Ce7Rh3 (P63mc): theory against experiment

Band gap. Calculations give 0.00 eV with DFT-r2SCAN. Experiment gives 0 eV (Th7Fe3 type, a metal, no gap).